Relaxed structures from a DFT study of interstitial O at the coincidence interface of Al3Sc(111) with O-terminated α-quartz SiO2(0001)

They can include metastable forms and reference structures, such as a clean host or a free molecule. Learned potentials proposed many of the starting structures, and made any amorphous part.

A slab (Al60O49Sc20Si20, net moment 1.6 μB), relaxed in r2SCAN with the first 24 atoms held:
149
Lattice="8.6688 5.0049 0 -8.6688 5.0049 0 0 0 38.53" pbc="T T F"
Si -1.861 3.516 15.063
Si -6.321 6.066 15.087
Si 2.376 6.011 15.206
Si -1.43 8.113 15.268
O 2.099 2.583 15.479
O -2.145 4.993 15.578
O 1.904 7.372 15.944
O 7.324 4.431 16.205
O -1.459 2.54 16.318
O -6.461 5.19 16.513
O -0.917 7.055 16.489
O 2.559 5.065 16.567
Al 2.22 3.282 17.142
Al -2.137 5.674 17.226
Al 2.312 8.431 17.369
Sc 6.624 5.895 17.591
Al -0.446 3.307 17.721
Sc 0.767 5.935 17.681
Al -0.732 8.459 17.805
Al 0.95 0.931 17.948
Al -3.807 3.241 17.94
Al 5.022 3.236 17.925
Al 3.835 5.717 17.895
Sc -4.898 5.806 17.953
O -3.625 6.889 6.498
O 5.612 6.522 6.591
O 0.321 4.59 6.686
O 1.131 9.074 6.746
O 3.016 3.186 7.558
O 6.409 5.556 7.608
O 1.834 8.016 7.745
Si -4.37 7.159 7.884
O 1.748 2.621 8.002
Si 0.679 3.917 8.086
Si 5.178 6.472 8.149
Si 0.674 9.012 8.296
O 3.817 5.802 8.624
O -4.995 5.879 8.665
O -0.74 8.433 8.747
O -0.552 3.216 8.881
O -3.351 7.869 8.942
O 1.304 5.027 9.097
O -3.139 2.671 9.157
O -7.523 5.139 9.35
Si 2.666 5.577 9.722
Si -2.022 8.302 9.71
Si -6.056 5.65 9.839
Si -1.785 3.174 9.89
O 2.304 6.989 10.437
O -2.106 4.619 10.54
O 6.356 4.719 10.456
O 2.458 1.958 10.776
O -5.457 4.48 10.8
O 3.226 4.531 10.848
O -1.648 7.219 10.861
O -1.448 2.135 11.101
Si 2.853 8.083 11.474
Si 6.972 5.641 11.628
Si -1.724 5.784 11.573
Si 2.835 3.216 11.694
O 8.357 4.976 12.12
O 4.176 7.496 12.187
O -0.291 5.449 12.253
O 1.54 3.552 12.599
O 1.725 8.306 12.62
O 4.067 2.843 12.694
O -2.841 5.861 12.758
O 5.951 5.703 12.911
Si 0.579 9.247 13.228
Si 0.431 4.46 13.298
Si 4.848 6.761 13.435
Si -3.779 6.827 13.635
O -0.648 3.489 14
O -7.425 5.407 14.133
O -0.358 8.246 14.097
O 3.714 5.998 14.337
O -3.177 2.854 14.414
O 1.112 5.399 14.446
O -4.817 5.903 14.5
O -2.872 7.712 14.687
Sc -2.069 4.221 19.996
Al 2.33 6.654 20.026
Sc 0.825 9.114 20.046
Al -0.651 1.691 20.105
Al 0.844 4.218 20.102
Al 6.564 4.193 20.08
Al -0.624 6.668 20.103
Al 2.266 1.636 20.177
Sc 3.682 4.128 20.25
Al -4.955 4.168 20.24
Al -3.531 6.697 20.223
Al 5.188 6.652 20.175
Al -2.067 2.505 22.466
Sc 0.823 2.508 22.479
Al 3.712 2.478 22.532
Al -6.419 4.989 22.502
Al -3.504 4.981 22.506
Al -0.631 5.007 22.456
Al 2.242 5.012 22.502
Al 5.158 5.013 22.53
Al 8.048 5.012 22.479
Sc -2.063 7.523 22.489
Al 0.813 7.501 22.474
Sc 3.696 7.485 22.522
Al 0.815 0.836 24.844
Al -0.627 3.344 24.84
Al -0.62 8.346 24.849
Al -3.527 3.334 24.872
Al 2.248 3.334 24.86
Al 5.151 3.341 24.851
Sc -4.967 5.828 24.859
Al -2.069 5.849 24.854
Sc 0.821 5.849 24.855
Sc 6.59 5.846 24.866
Al 3.7 5.854 24.888
Al 2.253 8.339 24.878
Al 2.288 1.645 27.226
Al -0.607 1.676 27.186
Sc -2.071 4.183 27.185
Al 0.814 4.191 27.234
Sc 3.683 4.159 27.2
Al 6.583 4.17 27.22
Al -3.518 6.688 27.185
Al -0.607 6.673 27.247
Sc 0.796 9.185 27.232
Al -4.976 4.142 27.252
Al 2.277 6.685 27.315
Al 5.152 6.672 27.3
Al -3.54 5.14 29.45
Sc 0.853 2.452 29.537
Al -1.937 2.642 29.536
Al 3.699 2.524 29.592
Al -6.453 4.899 29.646
Al 5.042 4.918 29.583
Al -0.58 5.029 29.631
Al 7.972 5.052 29.593
Sc -2.105 7.533 29.571
Al 2.196 5.003 29.706
Al 0.779 7.464 29.758
Sc 3.861 7.53 29.861
O -3.003 2.729 30.995
Sc 6.362 6.085 31.812
Sc -4.904 5.749 31.851
Al -0.684 8.546 31.92
Al 0.808 0.769 32.019
Al 2.338 3.223 31.952
Al 5.053 3.432 32.011
Al 2.053 8.321 32.042
Al 3.376 5.646 32.091

A slab (Al60O49Sc20Si20, net moment 1.6 μB), relaxed in r2SCAN with the first 24 atoms held:
149
Lattice="8.6688 5.0049 0 -8.6688 5.0049 0 0 0 38.53" pbc="T T F"
Si -1.861 3.516 15.063
Si -6.321 6.066 15.087
Si 2.376 6.011 15.206
Si -1.43 8.113 15.268
O 2.099 2.583 15.479
O -2.145 4.993 15.578
O 1.904 7.372 15.944
O 7.324 4.431 16.205
O -1.459 2.54 16.318
O -6.461 5.19 16.513
O -0.917 7.055 16.489
O 2.559 5.065 16.567
Al 2.22 3.282 17.142
Al -2.137 5.674 17.226
Al 2.312 8.431 17.369
Sc 6.624 5.895 17.591
Al -0.446 3.307 17.721
Sc 0.767 5.935 17.681
Al -0.732 8.459 17.805
Al 0.95 0.931 17.948
Al -3.807 3.241 17.94
Al 5.022 3.236 17.925
Al 3.835 5.717 17.895
Sc -4.898 5.806 17.953
O -3.625 6.891 6.497
O 5.613 6.522 6.591
O 0.319 4.588 6.686
O 1.129 9.077 6.745
O 3.015 3.187 7.559
O 6.408 5.556 7.609
O 1.833 8.018 7.741
Si -4.37 7.159 7.883
O 1.748 2.621 8.004
Si 0.679 3.916 8.087
Si 5.177 6.473 8.148
Si 0.674 9.012 8.295
O 3.816 5.804 8.623
O -4.995 5.88 8.664
O -0.74 8.432 8.748
O -0.552 3.216 8.882
O -3.35 7.868 8.941
O 1.303 5.029 9.096
O -3.14 2.673 9.156
O -7.523 5.138 9.35
Si 2.665 5.578 9.721
Si -2.022 8.302 9.709
Si -6.056 5.65 9.839
Si -1.787 3.175 9.89
O 2.302 6.989 10.437
O -2.107 4.619 10.539
O 6.356 4.719 10.455
O 2.458 1.958 10.776
O -5.456 4.48 10.799
O 3.225 4.531 10.846
O -1.648 7.219 10.862
O -1.45 2.135 11.102
Si 2.853 8.083 11.473
Si 6.971 5.641 11.627
Si -1.724 5.784 11.573
Si 2.835 3.216 11.693
O 8.356 4.977 12.12
O 4.175 7.496 12.187
O -0.291 5.448 12.253
O 1.541 3.552 12.599
O 1.724 8.307 12.619
O 4.067 2.844 12.693
O -2.841 5.861 12.759
O 5.95 5.702 12.911
Si 0.579 9.247 13.227
Si 0.431 4.46 13.298
Si 4.847 6.761 13.435
Si -3.779 6.828 13.635
O -0.648 3.489 14
O -7.426 5.408 14.134
O -0.359 8.246 14.097
O 3.714 5.998 14.336
O -3.177 2.853 14.413
O 1.112 5.399 14.446
O -4.818 5.903 14.499
O -2.872 7.712 14.687
Sc -2.069 4.222 19.995
Al 2.331 6.654 20.023
Sc 0.826 9.113 20.044
Al -0.65 1.691 20.105
Al 0.845 4.217 20.104
Al 6.564 4.191 20.081
Al -0.625 6.666 20.102
Al 2.267 1.635 20.18
Al -4.954 4.168 20.24
Al -3.532 6.695 20.224
Al 5.188 6.652 20.175
Sc 3.683 4.128 20.252
Al -2.068 2.505 22.466
Sc 0.824 2.507 22.485
Al 3.713 2.481 22.539
Al -6.418 4.987 22.502
Al -3.507 4.98 22.505
Al -0.631 5.005 22.456
Al 2.244 5.01 22.504
Al 5.155 5.009 22.536
Al 8.046 5.01 22.472
Sc -2.065 7.522 22.486
Al 0.814 7.498 22.469
Sc 3.697 7.479 22.52
Al 0.813 0.84 24.84
Al -0.627 3.342 24.846
Al -2.069 5.845 24.849
Sc 0.821 5.848 24.848
Al -0.625 8.343 24.84
Al -3.525 3.332 24.868
Al 2.261 3.349 24.87
Al 5.149 3.341 24.866
Sc -4.966 5.833 24.865
Al 3.704 5.849 24.902
Sc 6.596 5.842 24.856
Al 2.265 8.335 24.872
Al -0.657 1.679 27.213
Al 2.264 1.67 27.222
Al -4.966 4.145 27.235
Sc -2.058 4.17 27.171
Al 0.817 4.205 27.24
Al 6.58 4.183 27.216
Al -3.513 6.671 27.212
Al -0.605 6.666 27.233
Sc 0.792 9.184 27.178
Sc 3.695 4.168 27.262
Al 2.273 6.683 27.308
Al 5.133 6.681 27.289
Sc 0.789 2.522 29.534
Al -6.493 5.017 29.498
Al -3.434 5.039 29.482
Al 3.721 2.439 29.592
Al -2.062 2.552 29.633
Al -0.6 5.041 29.641
Al 8.034 5.027 29.564
Sc -2.072 7.556 29.561
Al 5.037 4.98 29.703
Al 0.806 7.486 29.666
Al 2.209 5.017 29.879
Sc 3.746 7.604 29.903
Al 0.835 0.775 31.849
Sc -4.917 5.274 31.82
Al 2.435 2.963 31.933
O -5.193 3.355 31.945
Sc 6.581 5.763 31.909
Al 5.148 3.157 32.01
Al -0.434 8.381 31.975
Al 2.014 7.36 32.232
Al 3.675 5.32 32.267

A slab (Al60O49Sc20Si20, net moment 1.6 μB), relaxed in r2SCAN with the first 24 atoms held:
149
Lattice="8.6688 5.0049 0 -8.6688 5.0049 0 0 0 38.53" pbc="T T F"
Si -1.861 3.516 15.063
Si -6.321 6.066 15.087
Si 2.376 6.011 15.206
Si -1.43 8.113 15.268
O 2.099 2.583 15.479
O -2.145 4.993 15.578
O 1.904 7.372 15.944
O 7.324 4.431 16.205
O -1.459 2.54 16.318
O -6.461 5.19 16.513
O -0.917 7.055 16.489
O 2.559 5.065 16.567
Al 2.22 3.282 17.142
Al -2.137 5.674 17.226
Al 2.312 8.431 17.369
Sc 6.624 5.895 17.591
Al -0.446 3.307 17.721
Sc 0.767 5.935 17.681
Al -0.732 8.459 17.805
Al 0.95 0.931 17.948
Al -3.807 3.241 17.94
Al 5.022 3.236 17.925
Al 3.835 5.717 17.895
Sc -4.898 5.806 17.953
O -3.624 6.889 6.497
O 5.614 6.521 6.59
O 0.32 4.588 6.686
O 1.131 9.073 6.746
O 3.016 3.186 7.556
O 6.411 5.556 7.608
O 1.835 8.016 7.744
Si -4.369 7.159 7.883
O 1.749 2.621 8.002
Si 0.68 3.916 8.086
Si 5.179 6.473 8.148
Si 0.675 9.011 8.296
O 3.819 5.802 8.624
O -4.994 5.88 8.665
O -0.739 8.431 8.748
O -0.55 3.216 8.883
O -3.35 7.87 8.94
O 1.306 5.028 9.095
O -3.138 2.673 9.155
O -7.522 5.139 9.349
Si 2.667 5.578 9.721
Si -2.022 8.302 9.709
Si -6.056 5.65 9.839
Si -1.785 3.174 9.89
O 2.304 6.989 10.436
O -2.106 4.619 10.539
O 6.356 4.72 10.454
O 2.458 1.959 10.775
O -5.457 4.481 10.8
O 3.227 4.532 10.847
O -1.649 7.219 10.862
O -1.449 2.135 11.102
Si 2.853 8.084 11.473
Si 6.971 5.641 11.627
Si -1.724 5.784 11.573
Si 2.835 3.217 11.694
O 8.356 4.976 12.121
O 4.175 7.497 12.188
O -0.291 5.449 12.253
O 1.541 3.553 12.599
O 1.724 8.306 12.618
O 4.066 2.843 12.694
O -2.841 5.861 12.759
O 5.95 5.703 12.911
Si 0.579 9.247 13.227
Si 0.431 4.461 13.298
Si 4.847 6.761 13.435
Si -3.779 6.827 13.635
O -0.648 3.489 14
O -7.425 5.407 14.133
O -0.358 8.246 14.097
O 3.714 5.998 14.336
O -3.177 2.853 14.414
O 1.112 5.399 14.446
O -4.817 5.903 14.5
O -2.872 7.712 14.687
Sc -2.069 4.224 19.994
Al 2.33 6.654 20.022
Sc 0.826 9.114 20.048
Al -0.651 1.692 20.105
Al 0.844 4.217 20.102
Al 6.563 4.192 20.079
Al -0.625 6.666 20.101
Al 2.267 1.636 20.179
Al -4.955 4.17 20.238
Al -3.532 6.697 20.224
Al 5.187 6.651 20.173
Sc 3.682 4.128 20.25
Al -2.07 2.508 22.464
Sc 0.82 2.504 22.483
Al 3.711 2.482 22.538
Al -6.419 4.99 22.505
Al -3.508 4.983 22.504
Al -0.635 5.005 22.458
Al 2.24 5.008 22.499
Al 5.152 5.008 22.53
Al 8.044 5.011 22.476
Sc -2.063 7.524 22.488
Al 0.813 7.5 22.475
Sc 3.692 7.483 22.511
Al -0.628 3.337 24.847
Sc 0.814 5.839 24.841
Al 0.812 0.833 24.859
Al -3.524 3.338 24.851
Al 2.249 3.335 24.865
Al 5.152 3.335 24.86
Sc -4.971 5.832 24.87
Al 3.698 5.841 24.875
Sc 6.595 5.841 24.85
Al -2.071 5.851 24.855
Al -0.621 8.344 24.859
Al 2.25 8.338 24.874
Al -0.636 1.675 27.212
Al 2.254 1.666 27.234
Al -4.978 4.174 27.227
Sc -2.083 4.179 27.18
Al 0.801 4.182 27.235
Sc 3.696 4.172 27.223
Al 6.594 4.179 27.216
Al -3.526 6.678 27.206
Al -0.628 6.668 27.235
Al 2.24 6.667 27.25
Al 5.143 6.677 27.211
Sc 0.807 9.164 27.264
Al -2.055 2.579 29.538
Sc -2.139 7.545 29.55
Sc 0.812 2.48 29.579
Al 3.701 2.533 29.585
Al -6.412 4.956 29.635
Al -3.485 5.017 29.573
Al 5.093 5.039 29.612
Al 8.009 5.029 29.594
Sc 3.731 7.531 29.575
Al -0.641 5.035 29.654
Al 2.188 5.019 29.704
Al 0.751 7.394 29.989
Al 2.384 3.345 31.904
Sc -4.87 5.846 31.879
Al 3.638 5.787 31.902
Sc 6.569 6.07 31.864
O 0.673 7.693 31.896
Al 5.084 3.506 32.019
Al 2.341 8.375 32.013
Al -0.792 8.686 32.035
Al 0.914 0.894 32.057

A slab (Al60O49Sc20Si20, net moment 1.6 μB), relaxed in r2SCAN with the first 24 atoms held:
149
Lattice="8.6688 5.0049 0 -8.6688 5.0049 0 0 0 38.53" pbc="T T F"
Si -1.861 3.516 15.063
Si -6.321 6.066 15.087
Si 2.376 6.011 15.206
Si -1.43 8.113 15.268
O 2.099 2.583 15.479
O -2.145 4.993 15.578
O 1.904 7.372 15.944
O 7.324 4.431 16.205
O -1.459 2.54 16.318
O -6.461 5.19 16.513
O -0.917 7.055 16.489
O 2.559 5.065 16.567
Al 2.22 3.282 17.142
Al -2.137 5.674 17.226
Al 2.312 8.431 17.369
Sc 6.624 5.895 17.591
Al -0.446 3.307 17.721
Sc 0.767 5.935 17.681
Al -0.732 8.459 17.805
Al 0.95 0.931 17.948
Al -3.807 3.241 17.94
Al 5.022 3.236 17.925
Al 3.835 5.717 17.895
Sc -4.898 5.806 17.953
O -3.622 6.89 6.499
O 5.618 6.515 6.593
O 0.319 4.586 6.686
O 1.125 9.079 6.744
O 3.018 3.188 7.56
O 6.413 5.554 7.616
O 1.834 8.02 7.737
Si -4.368 7.159 7.884
O 1.751 2.622 8.003
Si 0.681 3.916 8.087
Si 5.18 6.473 8.149
Si 0.674 9.012 8.295
O 3.819 5.804 8.625
O -4.994 5.879 8.664
O -0.736 8.428 8.751
O -0.548 3.216 8.885
O -3.349 7.867 8.943
O 1.306 5.03 9.094
O -3.138 2.675 9.154
O -7.522 5.138 9.35
Si 2.667 5.579 9.721
Si -2.02 8.301 9.711
Si -6.055 5.65 9.839
Si -1.785 3.175 9.89
O 2.304 6.99 10.436
O -2.106 4.621 10.538
O 6.358 4.72 10.454
O 2.458 1.96 10.774
O -5.456 4.482 10.801
O 3.226 4.533 10.848
O -1.649 7.22 10.866
O -1.451 2.136 11.102
Si 2.853 8.084 11.473
Si 6.971 5.642 11.627
Si -1.724 5.784 11.574
Si 2.835 3.217 11.694
O 8.356 4.978 12.121
O 4.175 7.497 12.188
O -0.291 5.447 12.253
O 1.542 3.551 12.6
O 1.723 8.306 12.618
O 4.068 2.842 12.693
O -2.841 5.859 12.76
O 5.95 5.702 12.911
Si 0.579 9.247 13.227
Si 0.432 4.46 13.298
Si 4.847 6.761 13.435
Si -3.778 6.827 13.635
O -0.648 3.488 14
O -7.425 5.407 14.133
O -0.359 8.246 14.097
O 3.714 5.998 14.336
O -3.177 2.853 14.414
O 1.113 5.399 14.446
O -4.817 5.903 14.5
O -2.872 7.712 14.687
Sc -2.069 4.222 19.995
Al 2.331 6.654 20.021
Sc 0.827 9.114 20.044
Al -0.65 1.691 20.105
Al 0.844 4.217 20.103
Al 6.563 4.192 20.079
Al -0.625 6.666 20.103
Al 2.267 1.636 20.18
Al -4.954 4.171 20.24
Al 5.189 6.65 20.173
Al -3.532 6.698 20.224
Sc 3.682 4.129 20.253
Al -2.069 2.507 22.465
Sc 0.821 2.507 22.485
Al 3.712 2.479 22.54
Al -6.417 4.991 22.502
Al -3.507 4.983 22.506
Al -0.635 5.006 22.46
Al 2.24 5.009 22.502
Al 5.154 5.009 22.532
Al 8.046 5.012 22.474
Sc -2.064 7.524 22.49
Al 0.814 7.5 22.472
Sc 3.695 7.482 22.509
Al 0.812 0.84 24.848
Al -0.629 3.34 24.849
Sc 0.813 5.844 24.849
Al -0.623 8.346 24.849
Al -3.52 3.339 24.854
Al 2.25 3.337 24.869
Al 5.155 3.336 24.864
Sc -4.967 5.835 24.877
Al 3.7 5.84 24.872
Sc 6.594 5.842 24.856
Al -2.07 5.851 24.856
Al 2.255 8.338 24.863
Al -0.64 1.679 27.223
Al 2.259 1.672 27.239
Al -4.966 4.177 27.231
Sc -2.076 4.182 27.18
Sc 3.692 4.17 27.221
Al 6.592 4.172 27.223
Al -3.512 6.682 27.229
Al -0.629 6.673 27.243
Al 5.141 6.678 27.228
Sc 0.818 9.18 27.211
Al 0.802 4.185 27.251
Al 2.241 6.666 27.251
Al 8.033 5.015 29.539
Sc 0.807 2.466 29.599
Al 3.705 2.514 29.601
Al -2.062 2.594 29.578
Al -6.426 4.952 29.624
Al -3.467 5.013 29.558
Al 5.072 5.027 29.608
Sc 3.717 7.526 29.598
Sc -2.099 7.562 29.633
Al -0.615 5.032 29.675
Al 2.186 5.002 29.717
Al 0.785 7.47 29.692
Al 2.393 3.283 31.946
Sc -4.829 5.766 31.873
Al 3.581 5.762 31.949
Sc 6.589 5.935 31.872
Al 5.067 3.462 31.998
Al 2.171 8.253 31.971
Al -0.56 8.475 32.017
Al 1.04 0.78 32.072
O 8.177 5.167 32.823
